Simulation summary

According to rev-vdW-DF2 with HSE06 band edges, a Nb atom occupying a Si lattice site (Nb_Si) in 3C-SiC (F-43m, #216) (chemical potentials referenced to the elemental phases) (remark: not checked against measurements) has a formation energy for E_F in the middle of the band gap of 2.45 eV and a favoured charge state with the Fermi energy at the middle of the band gap of 1 e. At the r2SCAN with HSE06 band edges level, a Na interstitial (Na_i) in wurtzite BeO (chemical potentials referenced to the elemental phases) (remark: a lower state may be missing; not checked against measurements) shows a formation energy for E_F in the middle of the band gap of 6.09 eV and a favoured charge state with the Fermi energy at the middle of the band gap of 1 e. According to HSE06, a Zn atom occupying a Ga lattice site (Zn_Ga) in GaAl7N8 (Cm, #8) (chemically ordered alloy, elemental reservoirs (Δμ_i = 0 for all species)) (remark: a lower state may be missing; not checked against measurements) has a formation energy for E_F in the middle of the band gap of 1.41 eV, a favoured charge state with the Fermi energy at the middle of the band gap of -1 e, a formation energy E_f of the defect with charge +1 for a Fermi level at the top of the valence band of 3.00 eV, a formation energy E_f of the defect with charge 0 for a Fermi level at the top of the valence band of 3.16 eV and a formation energy E_f of the defect with charge -1 for a Fermi level at the top of the valence band of 4.02 eV. According to r2SCAN with HSE06 band edges, a Re atom occupying a Hf lattice site (Re_Hf) in o-HfO2 (Pca21, #29) (chemical potentials referenced to the elemental phases) (remark: not checked against measurements) has a formation energy for E_F in the middle of the band gap of 8.05 eV and a favoured charge state with the Fermi energy at the middle of the band gap of 0.00 e. According to HSE06, a Br atom occupying a Se lattice site (Br_Se) in wurtzite CdSe (chemical potentials referenced to the elemental phases) (remark: not checked against measurements) has a formation energy for E_F in the middle of the band gap of -0.42 eV, a favoured charge state with the Fermi energy at the middle of the band gap of 1 e and a formation energy E_f of the defect with charge +1 for a Fermi level at the top of the valence band of -1.21 eV. At the HSE06 level, B on Ge's site in diamond-cubic Ge (Fd-3m) (with the pure elements as reservoirs) (remark: an unsure finite-size correction; not checked against measurements) shows a formation energy for E_F in the middle of the band gap of 0.75 eV, a favoured charge state with the Fermi energy at the middle of the band gap of -1 e and a formation energy E_f of the defect with charge -1 for a Fermi level at the top of the valence band of 1.13 eV. At the HSE06 level, a La atom occupying a Cu lattice site (La_Cu) in cuprite (Cu2O) (chemical potentials referenced to the elemental phases) (remark: a hybrid suits this metal reservoir poorly; not checked against measurements) shows a formation energy for E_F in the middle of the band gap of -2.40 eV, a favoured charge state with the Fermi energy at the middle of the band gap of 2 e, a formation energy E_f of the defect with charge +2 for a Fermi level at the top of the valence band of -4.43 eV and a formation energy E_f of the defect with charge +1 for a Fermi level at the top of the valence band of -3.16 eV. At the rev-vdW-DF2 with HSE06 band edges level, a Li atom occupying an In lattice site (Li_In) in bixbyite In2O3 (Ia-3, #206) (Wyckoff position 24d, 6 O neighbors, mean distance 2.19 Å, chemical potentials referenced to the elemental phases (Δμ_i = 0)) (remark: not checked against measurements) shows a formation energy for E_F in the middle of the band gap of 2.95 eV and a favoured charge state with the Fermi energy at the middle of the band gap of 0.00 e.